Simulation summary

With LDA (VWN), we obtain for PdGeSe4 (P2/m) a mean density of states in a window of roughly ±0.2 eV centred on EF of 0.236 states/eV per atom.
Calculations on WMoRu3Ir3 (Amm2, orthorhombic) with r2SCAN+SOC yield a mean density of states in a window of roughly ±0.2 eV centred on EF of 0.492 states/eV per atom.
With SCAN+rVV10, we obtain for ordered Hf0.5Zr0.5RuP (P-4m2, tetragonal) a mean density of states in a window of roughly ±0.2 eV centred on EF of 1.078 states/eV per atom.
Calculations on SnCdS2 (P-3m1) (on the lattice of SnHgS2) with LDA yield a mean density of states in a window of roughly ±0.2 eV centred on EF of 0.209 states/eV per atom and a Fermi velocity averaged over the Fermi surface of 3.819 10⁵ m/s.